Formula; Space group; System; Method; Remark; E_bind (neutral pair from neutral constituents, > 0 is attractive) [eV]
monoclinic HfO2; P21/c; Zr on Hf's site next to interstitial F; DFT-HSE06; "the host may rearrange around Zr_Hf–F_i(0); Zr_Hf–F_i can rearrange into a lower defect; the host may rearrange around F_i(0); F_i can rearrange into a lower defect"; 0.05